| Compound | Space group | System | Theory | Remark | E_surf [J m⁻²] |
|---|---|---|---|---|---|
| Ga2PAs | P3m1 | (11-20) surface, 7.9 Å film | GGA-PBE | - | 0.53 |
| Ga4AlN5 | I-4 | (100) surface, 7.1 Å film | GGA-PBE | doubtful: it includes the strain energy of another functional's geometry | 3.30 |
| Ge₃Si₆C | #8 | (010)-oriented surface, 5.6 Å slab | GGA-PBEsol | - | 1.29 |
| lanthanum hexaboride | #221 | (110)-oriented surface, 11.7 Å slab | PET-OMat-S (machine-learned potential) | - | 2.43 |